Calculated properties

compound & system & method & remark & ionization potential [eV] \\
\hline
boron monoselenide & sheet, two layers, parallel, Se over Se & HISS & - & 6.42 \\
SiS2 & sheet & PBEsol+D3(BJ) & - & 6.29 \\
chromium thiochloride & sheet, two layers, parallel, Cl over Cl & LDA & doubtful & 6.33 \\
ZnSnO3 & sheet, two layers, parallel, O over O & HSE12s & doubtful & 6.50 \\
PbAt2 & sheet, two layers, parallel, At over a deeper At & SCAN+rVV10 & - & 5.98 \\
AlGaSeS & sheet & PBEsol+D3(BJ) & doubtful & 5.44 \\
MgSnSi2O6 & sheet & MS1 & doubtful & 4.60 \\
Ag2BrI & sheet, two layers, parallel, I over a hollow & LDA & doubtful & 6.24 \\
SnGeTe2 & sheet & rev-vdW-DF2 & doubtful & 5.03 \\
SnAt2 & sheet & r2SCAN & - & 5.55 \\
WSTe & sheet, two layers, parallel, S over W & HSE06@PBE & doubtful & 3.34 \\
Ga2TeSe & sheet, two layers, turned 180°, Se over Ga & r2SCAN+D3(BJ) & doubtful & 5.04 \\
SrH2S2 & sheet, two layers, parallel, H over S & LDA & - & 5.23 \\
Pb2Bi2S5 & sheet, two layers, parallel, S over Bi & LDA & - & 6.24 \\
TlCaSCl & sheet & HSE12s & doubtful & 7.64 \\
nickel(IV) oxide & sheet, two layers, turned 180°, O over Ni & rVV10 & - & 8.13 \\
Sb2SSe2 & sheet & r2SCAN+D4 & - & 5.57 \\
LaFI2 & sheet, two layers, parallel, I over I & HSE06+D3 & - & 7.16 \\
In2Ca2S5 & sheet, two layers, parallel, S over S & r2SCAN+rVV10 & - & 5.90 \\
gallium monoselenide & sheet, two layers, turned 180°, Se over a deeper Se & LDA & - & 5.55 \\